formula & space group & case & functional & remark & mean electronic dielectric constant ε$_∞$ & long-wavelength refractive index n$_∞$ averaged over polarisation directions \\
\hline
SbAsN6 & R3 & +1% uniaxial strain along [11-20] & EV93 & doubtful & 9.167 & 3.028 \\